Computed values

formula  space group  system  functional  remark  result  measured
Ti4Fe  I4/m  biaxially strained by +1.6% in the (001) plane  r²SCAN  -  mean density of states in a window of roughly ±0.2 eV centred on E_F 1.205 states/eV per atom; E_strain 6.105 meV/atom; avg. in-plane stress (+ = tension) 3.950 GPa  -
Ga3AlAs3N  Pmm2  fixed Ga3AlP3N cell  LDA  -  mean density of states in a window of roughly ±0.2 eV centred on E_F 0.042 states/eV per atom  -
η-AuSn4  Ccce  -  mBEEF  -  E_f -0.08 eV per atom  AuSn4 (η, Aea2): formation enthalpy -38.7 kJ/mol (273 K)
Hf2MoPt  Fm-3m  -  AM05+SOC  -  mean density of states in a window of roughly ±0.2 eV centred on E_F 0.347 states/eV per atom  -
PdAuZn10  C2/m  -  GGA-PBEsol  -  volume per atom 14.0 A^3/atom  -
Be2Br3I  Cm  -  PET-MAD-S 1.6+D3(BJ) (machine-learned potential)  -  min. optical phonon freq. at Γ (imag. as negative) 46.08 cm⁻¹  -
SrAg2P2  I4/mmm  -  SevenNet-0 (machine-learned potential)  -  volume per atom 20.3 A^3/atom  -
LiSrP  R-3m  -  PET-OMat-S (machine-learned potential)  -  min. optical phonon freq. at Γ (imag. as negative) 52.69 cm⁻¹; Tr(κ_L)/3 at 300 K 4.734 W/(m·K); lattice contribution to the thermal conductivity normal to the c axis at 300 K 5.681 W/(m·K); c-axis κ_lat at 300 K 2.840 W/(m·K); Tr(κ_L)/3 at 300 K with zero isotopic mass variance 4.762 W/(m·K)  -
Zn2InPN4  Pmn21  -  r²SCAN  doubtful  harmonic average of the effective mass of holes over crystal directions 0.988 m₀  -
NaRhF6  R-3  -  r²SCAN+rVV10  -  volume per atom 13.3 A^3/atom  -
Y2MnRe3Al4C2  Fmmm  on the lattice of Y2MnFe3Al4C2  MACE-MPA-0 (machine-learned potential)  without LO-TO splitting  highest-frequency Γ mode without LO–TO splitting 1009 cm⁻¹  -
Ga3As2Sb  P63mc  -  HISS  -  calculated energy gap 0.59 eV  -